Sn₃Bi₆Te₁₁Se (No. 8) by HSE06 -> calculated band gap Eg 0.8 eV
C₅FeO₅ (No. 15), -2% biaxial strain parallel to (001) by rVV10 -> calculated band gap Eg 3.4 eV
BaSrTiRuO6 (F-43m), +4.5% uniaxial strain along [111] by HSE06 -> calculated band gap Eg 0.0 eV
C₉Fe₃O₉Te₂ (No. 2) by LDA -> calculated band gap Eg 1.7 eV
carbon ditelluride (No. 164) by rVV10 -> calculated band gap Eg 0.0 eV
C₇H₆N₄Se₃ (No. 2) by GW (G0W0@PBEsol) -> calculated band gap Eg 3.3 eV
RhAu (No. 141) by PBEsol -> calculated band gap Eg 0.0 eV
Na₃BrI₂ (No. 9) by HSE06 -> calculated band gap Eg 4.8 eV
NaInHfF6 (P312) by TASK -> calculated band gap Eg 6.3 eV
sulfur (No. 58) by GW (G0W0@r²SCAN) -> calculated band gap Eg 3.7 eV; vs lab value: S (Fddd): band gap 2.5 eV
cassiterite (tin dioxide), +2.25% [110]/[001] shear strain by rev-vdW-DF2 -> calculated band gap Eg 1.1 eV; vs lab value: unstrained SnO2 (tetragonal, P42/mnm): band gap 3.6 eV
lanthanum cuprate (No. 64), +2.25% [001]/[100] shear strain by PBEsol+DMFT -> calculated band gap Eg 1.4 eV